First-principles data

low-density a-InGaZnO4 model with ρ = 5.24 g·cm⁻³, O atom (bonded to 1 In and 2 Ga; 3.51 Å from the defect) at interstitial H (charge -1; as a hydroxyl; nearest metals Ga at 2.4 Å, Zn at 2.5 Å, Ga at 3.1 Å, Ga at 3.6 Å and Zn at 3.6 Å)
functional: HSE06 on r2SCAN geometries
remark: such values missed their lab check; a learned potential made the glass; it may ionize in a larger cell; metals trap two of the electrons, and in HSE06 such forms are almost never as stable as charge +1; includes a lasting rearrangement of the glass
¹⁷O quadrupole coupling C_Q (eQV_zz/h): 4.92 MHz